[r2SCAN] AuO (I41/a): modulus of elasticity in shear = 37 GPa, tensile modulus = 100 GPa